First-principles data

MACE-MPA-0 (machine-learned potential) predicts that Zr₄N₃ [R3m] (biaxially strained by -0.8% in the (0001) plane) has an E_strain of 2.029 meV atom⁻¹ and a mean biaxial stress (tension positive) of -2.901 GPa. MACE-MPA-0 (machine-learned potential) gives NiPt6In [P4/mmm] (+1% biaxial strain in the (100) plane) an E_strain of 1.801 meV atom⁻¹ and a mean biaxial stress (tension positive) of 1.803 GPa. MACE-MPA-0 (machine-learned potential) predicts that CoRb₂F₆ [Fm-3m] (ε_[001] = -1.2%, uniaxial) has an E_strain of 0.290 meV atom⁻¹ and a uniaxial stress (tension positive) of -0.410 GPa. r2SCAN predicts that Sc₆TeSe [Amm2] ((001)-plane biaxial strain: +3%, cell clamped out of plane) has an E_strain of 21.44 meV atom⁻¹ and a mean biaxial stress (tension positive) of 4.649 GPa. r2SCAN gives CaF2-type NiSi₂ (biaxially strained by -1.5% in the (001) plane) (remark: doubtful) an E_strain of 2.009 meV atom⁻¹. CHGNet 0.3.0 (machine-learned potential) gives chalcopyrite GaAgTe₂ (ε_[110] = -0.5%, uniaxial) (remark: doubtful: it relaxed to a cell whose proportions differ from the given one's by over 8%) an E_strain of 0.001 meV atom⁻¹ and a uniaxial stress (tension positive) of -0.055 GPa. r2SCAN+D3(BJ) gives C6H18N8O6S2 [P-1] (-3.6% biaxial strain in the (001) plane, other dimensions held) an E_strain of 4.235 meV atom⁻¹ and a mean biaxial stress (tension positive) of -2.427 GPa. PET-OMat-S (machine-learned potential) gives Ni₂CoMoSi₅ [Imm2] (biaxially strained by +1% in the (100) plane) an E_strain of 1.801 meV atom⁻¹ and a mean biaxial stress (tension positive) of 2.174 GPa.